First-principles data

Within RPBE ΔSCF on r2SCAN+rVV10 geometries, an O atom (bonded to Ti of the surface) of adsorbed atomic O on clean (100)-oriented TiN surface (coverage 0.86 per nm²) (remark: not checked against measurements; a bond of the surface opens) is found to have a core-level O 1s binding-energy shift (relative to O bonded to 2 H in gaseous H2O, after adding the adsorbate-free surface's work function) of -8.29 eV. An O atom (of a hydroxyl; neighbours Ga at 1.86 Å (which has 4 O), In at 2.19 Å (6 O); H at 0.992 Å; 0.99 Å from the defect) at an O vacancy holding two H (charge +2; as one H on metal and a hydroxyl; the missing O was bonded to 1 In and 2 Ga; nearest metals Ga at 1.7 Å, Ga at 2.2 Å, In at 2.4 Å, In at 3.2 Å and Ga at 3.4 Å) in amorphous In-Ga oxide (In:Ga = 3:1) was studied in r2SCAN ΔSCF (remark: a learned potential made the glass; includes a lasting rearrangement of the glass; without the cell's charged background, about 0.2 eV higher per unit of positive charge), where its core-level O 1s binding-energy shift (relative to its element's mean in the defect-free film) equals 1.70 eV. Within PBEsol ΔSCF on HSE06 geometries, an O atom (bonded to 2 Si at 1.61 to 1.65 Å with an angle of 140°; 3.2 Å from the defect's centre; 0.5 Å into the amorphous Si4O5N2 from the interface) at interstitial H (charge -1; 0.7 Å into the Si from the interface) in a stack of Si4O5N2 layer on the (001) surface of silicon (remark: atoms' shifts narrowly missed their lab check; one small model of the interface) is found to have a core-level O 1s binding-energy shift (relative to the same atom without the defect) of -0.36 eV, an initial-state part of the O 1s shift (relative to the same atom without the defect) of -0.33 eV and a final-state (screening) part of the O 1s shift (relative to the same atom without the defect) of -0.03 eV. Within LAK ΔSCF on r2SCAN geometries, an O atom (neighbours Ga at 1.86 Å (which has 4 O), Ga at 1.98 Å (5 O), In at 2.23 Å (5 O), In at 2.26 Å (5 O); 2.31 Å from the defect) at an O vacancy holding one H (charge +1; as H on metal; the missing O was bonded to 3 In; nearest metals In at 1.9 Å, In at 2.2 Å, In at 2.3 Å, Ga at 2.9 Å and Ga at 3.5 Å) in a-InGaZnO4 cooled at a rate of 3 × 10¹² K/s (remark: not checked against measurements; a learned potential made the glass; without the cell's charged background, about 0.2 eV higher per unit of positive charge) is found to have a core-level O 1s binding-energy shift (relative to its element's mean in the defect-free film) of 0.52 eV.